Crystal & Space group & System & Method & Remark & Result \\
\hline
zinc-blende ZnS & F-43m & vacancy of S, net spin 1 μB at charge +1 and 0 μB at charge 0 & DFT (r2SCAN) & one charge is never the lowest (negative U); one vibration describes it poorly; from an extrapolated curve; such barriers missed their lab check, and real ones can be far lower & Marcus capture barrier (electron capture at charge +1) 0.10 eV; Marcus capture barrier (hole capture at charge 0) 0.04 eV \\
amorphous mixed oxide of indium, gallium and zinc in the atomic proportions 5:1:6 & - & O atom (bonded to 1 In and 2 Zn; 2.90 Å from the defect) at an O vacancy with one H 2.4 Å away (charge -1; as H on metal; the missing O was bonded to 1 In and 2 Zn; the metals nearest to the vacant site are Zn at 1.5 Å, Zn at 1.6 Å, In at 2.4 Å, Zn at 2.8 Å and Zn at 2.9 Å) & DFT (r2SCAN) & such values missed their lab check; a learned potential made the glass; it may ionize in a larger cell; metals trap two of the electrons, and in HSE06 such forms are almost never as stable as charge +1 & quadrupole coupling C_Q of ¹⁷O 3.96 MHz; field-gradient asymmetry η 0.46 \\